Calculated properties

compound & system & functional & remark & result \\
\hline
amorphous SiOₓ with x = 1.5 (modelled as Si44O66) & reaction Si-Si + HCl → Si-Cl + H-Si of one molecule with one Si-Si bond, at one 2.3 Å bond picked for a low transition state, with the attacked Si bonded to 2 O and 2 Si, and the leaving Si to 3 O and 1 Si at angles of 107°, 108° and 116° to the bond & r2SCAN+rVV10 & this method missed its lab check on reaction energies; the glass is a bond-switching model & reaction energy (from the free gas and the empty glass, negative if favourable) -0.27 eV \\
the reaction HI* → H* + I* on Mo(110) precovered with 2.7 CH2CHCH2 per nm² & 1.12 nm² cell & optB88-vdW//rev-vdW-DF2 & not checked against measurements & reaction energy (each species adsorbed separately) -2.47 eV \\
CH$_{3}$CH(CH$_{3}$)CH$_{3}$* → CH$_{3}$CH(CH$_{2}$)CH$_{3}$* + H* on Al/Cu-terminated θ-CuAl$_{2}$(101) & - & optB88-vdW//rev-vdW-DF2 & not checked against measurements & reaction energy (each species adsorbed separately) 0.24 eV \\
the reaction cyclo[C(CH2CH3)(SiH3)CHCHCHCH]* → (EtCp)* + SiH3* on Co/Si-terminated CoSi2(110) & - & rev-vdW-DF2 & not checked against measurements & reaction energy (each species adsorbed separately) -0.65 eV \\
decomposition of adsorbed cyclo[CH$_{2}$CH$_{2}$CHCHCH] to adsorbed cyclopentadiene and an adsorbed hydrogen atom on the Al/Ru-terminated (110) face of RuAl & - & RPBE//rev-vdW-DF2 & not checked against measurements & reaction energy (each species adsorbed separately) -0.35 eV \\
Ru(10$\bar{1}$0) with a terrace F density of 1.1 per nm² & etch step *RuF4 + *F → RuF5(g) (the Ru is an adatom, and takes F from the terrace), surface area of 0.92 nm² per cell & RPBE//r2SCAN+rVV10 & not checked against measurements; its electronic state is in doubt; other bonds change too; r2SCAN+rVV10's magnetism here may be an artefact & reaction energy (to the adsorbed products, before desorption) 0.04 eV \\
La$_{2}$O$_{3}$ glass & reaction La-O + NH3 → La-NH2 + H-O of one molecule with one La-O bond, lowest obtained in a survey of bonds of the same type & r2SCAN on r2SCAN+rVV10 geometries & the same calculation in r2SCAN+rVV10 missed its lab check on reaction energies; a learned potential made the glass; the search is unsure in glasses with a metal; the attacked bond doesn't fully break & reaction energy (from the free gas and the empty glass, negative if favourable) -0.63 eV \\
the reaction Al(N(CH3)2)(iPr-amd)* → Al(N(CH3)2)* + iPr-amd* on Al-terminated NiAl(100) & iPr-amd: N,N'-diisopropylacetamidinate & rev-vdW-DF2 & this method puts whole depositions too far uphill & reaction energy (each species adsorbed separately) -0.58 eV \\
Ge(110) capped by a monolayer of F, one on each topmost Ge & etch step (*Ge)(*GeF)GeF2 + Cl(g) → (*Ge)GeClF2 + *GeF• (Cl• breaking the Ge-Ge chain bond; once the site has reacted with 1 F2), surface area of 1.36 nm² per cell & r2SCAN+rVV10 & not checked against measurements; without the halogen atom's spin-orbit coupling & reaction energy (from the separated reactants to the product) -1.96 eV \\
reaction Si2H6* → 2 SiH3* on Ru/Si-terminated CsCl-type RuSi(110) precovered with 2.1 tmm per nm² & 0.97 nm² cell, tmm: trimethylenemethane & r2SCAN+rVV10//rev-vdW-DF2 & not checked against measurements; an adsorbate has partly split; it may split as it lands & reaction energy (each species adsorbed separately) -0.48 eV \\
dissociation step Ni(CO)$_{4}$(a) → Ni(CO)$_{3}$(a) + CO(a) on the Si-terminated NiSi$_{2}$(111) slab with extra Si preadsorbed at an areal density of 15.6 nm⁻² & in-plane cell area 1.15 nm² & r2SCAN+rVV10//rev-vdW-DF2 & this method puts whole depositions too far uphill & reaction energy (each species adsorbed separately) 0.10 eV \\
the reaction SiHCl3* → SiHCl2* + Cl* on Rh(100) & - & optB88-vdW//rev-vdW-DF2 & not checked against measurements & reaction energy (each species adsorbed separately) -1.89 eV \\
CH$_{3}$* → CH$_{2}$* + H* on CoAl(110), Al/Co termination, 7.7 CH$_{3}$ per nm² precoverage & in-plane cell area 0.91 nm² & optB88-vdW//rev-vdW-DF2 & not checked against measurements; the program warned about an electronic state & reaction energy (each species adsorbed separately) 0.20 eV \\
hydrogenated amorphous silicon carbide (SiC:H) with 42% H (modelled as Si40C44H60) & reaction Si-Si + H2S → Si-SH + H-Si of one molecule with one Si-Si bond, at one 2.39 Å bond picked for a low product, with the attacked Si bonded to 2 C and 2 Si, and the leaving Si to 1 H, 2 C and 1 Si at angles of 98°, 116° and 116° to the bond & r2SCAN on r2SCAN+rVV10 geometries & the same calculation in r2SCAN+rVV10 missed its lab check on reaction energies; the glass is a bond-switching model & reaction energy (from the free gas and the empty glass, negative if favourable) 0.30 eV \\
silicon-rich hydrogenated amorphous silicon nitride (SiN:H) with 13% H (modelled as Si52N56H16) & reaction Si-Si + NH3 → Si-NH2 + H-Si of one molecule with one Si-Si bond, at one 2.37 Å bond picked for a low product, with the attacked Si bonded to 3 N and 1 Si, and the leaving Si to 3 N and 1 Si at angles of 98°, 98° and 117° to the bond & rev-vdW-DF2 on r2SCAN+rVV10 geometries & the same calculation in r2SCAN+rVV10 missed its lab check on reaction energies; the glass is a bond-switching model & reaction energy (from the free gas and the empty glass, negative if favourable) -2.22 eV \\
elementary reaction cyclo[CH(SiI)CHCHCHCH]_ads → cyclo[CH(Si)CHCHCHCH]_ads + I_ads over Mo/Si-terminated tetragonal-phase MoSi$_{2}$(110) & - & optB88-vdW//rev-vdW-DF2 & not checked against measurements & reaction energy (each species adsorbed separately) 0.17 eV \\
amorphous In2O3 & reaction In-O + HCl → In-Cl + H-O of one molecule with one In-O bond, lowest found in a search over such bonds & r2SCAN+rVV10 & this method missed its lab check on reaction energies; a learned potential made the glass; the search is unsure in glasses with a metal; the attacked bond doesn't fully break & reaction energy (from the free gas and the empty glass, negative if favourable) -0.66 eV \\
a-BN (sp²) & reaction B-N + HBr → B-Br + H-N of one molecule with one B-N bond, site-averaged over 3 representative bonds & r2SCAN on r2SCAN+rVV10 geometries & the same calculation in r2SCAN+rVV10 missed its lab check on reaction energies; the glass is a bond-switching model; many such bonds gave no path; at some sites the attacked bond doesn't fully break & reaction energy (from the free gas and the empty glass, negative if favourable) 1.82 eV \\
amorphous InGaZnO$_{4}$ with 6.9 OH/nm² & reaction O-H* + O-GaMe2* → (O)2GaMe* + CH4 (later ligand exchange; following O-H* + GaMe3 → O-GaMe2* + CH4; the grafted Ga is bonded to two O of the surface), A = 1.16 nm² per surface cell & RPBE//r2SCAN+rVV10 & not checked against measurements; one patch of a glass that a learned potential made & reaction energy (to the separated products, at the best site found) -0.39 eV \\
surface reaction Mo(NH3)(CO)6(ads) → Mo(CO)6(ads) + NH3(ads) on Mo/N-terminated β-Mo2N(001) & - & RPBE//rev-vdW-DF2 & this method puts whole depositions too far uphill; the program warned about an electronic state & reaction energy (each species adsorbed separately) -1.99 eV \\
reaction HfCpCl* → HfCl* + (Cp)* on Si-terminated HfSi(210) (axes b < c < a) & - & optB88-vdW//rev-vdW-DF2 & this method puts whole depositions too far uphill & reaction energy (each species adsorbed separately) 1.43 eV \\
CH$_{3}$F* → CH$_{3}$* + F* on Al/Cu-terminated η2-CuAl(001) (axes b < c < a) & - & RPBE//rev-vdW-DF2 & not checked against measurements & reaction energy (each species adsorbed separately) -2.68 eV \\
(0001) surface of β-Si$_{3}$N$_{4}$ terminated by NH$_{2}$ (6.0 nm⁻²) and NH (6.0 nm⁻²) & etch step (*N)2(*NH)SiF + HF(g) + H2O(g) → (*N)2SiF2···*NH2 + H2O(g) (HF adding across the Si-N back bond (to *NH), with H2O as the proton's relay; biaxially strained by -2%), simulation cell of 1.44 nm² & r2SCAN+rVV10 & not checked against measurements; other bonds change too & reaction energy (from the separated reactants to the separated products) 0.15 eV; reaction energy (from the separated reactants to the adsorbed products, before desorption) -0.34 eV; desorption energy of the gaseous product 0.49 eV \\
splitting of CHCHCH* into co-products C$_{2}$H$_{2}$* and CH* on the (100) face of iridium & - & optB88-vdW//rev-vdW-DF2 & not checked against measurements & reaction energy (each species adsorbed separately) -0.52 eV \\
Al$_{3}$O$_{3}$N glass & reaction Al-N + HCl → Al-Cl + H-N of one molecule with one Al-N bond, lowest obtained in a survey of bonds of the same type & r2SCAN+rVV10 & this method missed its lab check on reaction energies; a learned potential made the glass; the search is unsure in glasses with a metal; includes a lasting rearrangement of the glass & reaction energy (from the free gas and the empty glass, negative if favourable) -0.12 eV \\
hydroxylated α-cristobalite SiO$_{2}$(101) surface with a single-silanol density of 4.9 OH/nm² & etch step (*O)2(*S)SiF + HF(g) + NH3(g) → (*O)(*S)SiF2 + *OH + NH3(g) (HF breaking the Si-O back bond, with NH3 as the proton's relay; S in place of one of the site's O neighbours), surface area of 1.63 nm² per cell & ωB97M-V//r2SCAN+rVV10 with a CCSD(T) cluster correction & not checked against measurements; the product is barely a minimum & reaction energy (from the separated reactants to the adsorbed products, before desorption) -0.36 eV \\
reaction Si$_{3}$H$_{8}$* → SiH$_{3}$SiH$_{2}$SiH$_{2}$* + H* on Si-terminated TaSi$_{2}$(10$\bar{1}$2) precovered with 7.9 CH$_{3}$ per nm² & in-plane cell area 1.53 nm² & r2SCAN+rVV10//rev-vdW-DF2 & not checked against measurements; the surface itself rearranges; the layer rearranges into a lower form than its reference; an adsorbed state may be short-lived; it may split as it lands; the layer rearranges into a higher form than its reference, and a lower one may exist; the layer has a lower arrangement that the search missed & reaction energy (each species adsorbed separately) -0.62 eV \\
reaction TiCpCl3* + H* → TiCpCl2* + HCl* on Si/Ti-terminated Ti5Si3(0001) & - & rev-vdW-DF2 & this method puts whole depositions too far uphill; the program warned about an electronic state; an adsorbate's ring lies on the surface, and has nearly left its metal & reaction energy (each species adsorbed separately) 1.06 eV \\
surface reaction TiBr$_{4}$* + SiI$_{3}$* → TiBr$_{3}$* + SiBrI$_{3}$* on the Si-terminated C49-TiSi$_{2}$(021) surface (axes a < c < b) & - & RPBE//rev-vdW-DF2 & this method puts whole depositions too far uphill; an adsorbed state has a lower form, perhaps behind a barrier; the surface itself rearranges; an adsorbate has partly split & reaction energy (each species adsorbed separately) 0.23 eV \\
the reaction NH2* + O* → NH* + OH* on Hf/N-terminated HfN(100) & - & r2SCAN+rVV10//rev-vdW-DF2 & not checked against measurements & reaction energy (each species adsorbed separately) 0.44 eV \\
Y$_{2}$O$_{3}$ glass & reaction Y-O + HBr → Y-Br + H-O of one molecule with one Y-O bond, lowest obtained in a survey of bonds of the same type & r2SCAN+rVV10 & this method missed its lab check on reaction energies; a learned potential made the glass; the search is unsure in glasses with a metal; the attacked bond doesn't fully break; includes a lasting rearrangement of the glass & reaction energy (from the free gas and the empty glass, negative if favourable) -1.66 eV \\
the reaction CH3N(C)CH(O)CHN(C)CH3* → CH3N(C)CHCHO* + CH3NC* on Co(0001) & - & r2SCAN+rVV10//rev-vdW-DF2 & not checked against measurements & reaction energy (each species adsorbed separately) -0.47 eV \\